First-principles data

1. ordered Ga0.25Al0.75P in #215, Ba dopant on an Al site, atomically ordered alloy: HSE06 distance from the Ba atom to its nearest neighbour, P (charge -1) 2.87 Å, displacement of the Ba atom from the lattice site (charge -1) 0.36 Å